Computed values

* Bi1 Ge1 Sb1 Te4 in R3m, no. 160, uniaxial strain ε = -1.2% along [1-100]: rev-vdW-DF2 energy relative to the unstrained cell 0.745 meV/atom, uniaxial stress, positive in tension -0.614 GPa
* ilmenite CdSnO3 in R-3, +1.6% uniaxial strain along [0001]: PET-OMAD-S+D3(BJ) (machine-learned potential) energy relative to the unstrained cell 1.145 meV/atom, uniaxial stress, positive in tension 1.798 GPa
* Ge4 Hf1 Nb1 in F222, no. 22, ε_biax = -1.5% in the (001) plane: PET-MAD-S 1.6 (machine-learned potential) energy relative to the unstrained cell 5.248 meV/atom, mean in-plane stress, positive in tension -3.482 GPa
* O6 Si2 Ti1 in C2, no. 5, +2% uniaxial deformation along [010], cell otherwise fixed: rigid-ion Morse (force field) energy relative to the unstrained cell 1.121 meV/atom, uniaxial stress, positive in tension 1.236 GPa
* PbFCl-type LaOCl, ε_biax = +4.5% in the (100) plane, all other strains zero: GGA-PBE energy relative to the unstrained cell 30.49 meV/atom, mean in-plane stress, positive in tension 4.814 GPa
* wurtzite AlSb in P63mc, +0.5% biaxial strain in the (11-20) plane: WC energy relative to the unstrained cell 0.507 meV/atom, mean in-plane stress, positive in tension 0.540 GPa
* Fe4 Ni3 Pt1 in C2/m, no. 12, ε_biax = +1% in the (001) plane: EAM (force field) energy relative to the unstrained cell 2.217 meV/atom, mean in-plane stress, positive in tension 2.994 GPa
* chalcopyrite CuGaSe2, uniaxial strain ε = -0.5% along [110]: MACE-MPA-0 (machine-learned potential) energy relative to the unstrained cell 0.126 meV/atom, uniaxial stress, positive in tension -0.358 GPa
* Mo1 S4 W1 in P-6m2, no. 187, uniaxial strain ε = +1% along [11-20]: PET-OMAD-S+D3(BJ) (machine-learned potential) energy relative to the unstrained cell 1.198 meV/atom, uniaxial stress, positive in tension 2.291 GPa
* Hf2ZrTaSe8, sheet, +1% uniaxial strain in its plane, at right angles to a shortest lattice vector: PET-OMat-S (machine-learned potential) energy relative to the unstrained cell 0.803 meV/atom, uniaxial stress, positive in tension 0.639 N/m
* Mn3Pt in P63/mmc, +1.5% uniaxial strain along [1-100]: PET-OMat-S (machine-learned potential) energy relative to the unstrained cell 1.146 meV/atom, uniaxial stress, positive in tension 2.642 GPa
* A7 Sb, ε_biax = -2% in the (0001) plane: CHGNet 0.3.0 (machine-learned potential) energy relative to the unstrained cell 1.329 meV/atom, mean in-plane stress, positive in tension -0.608 GPa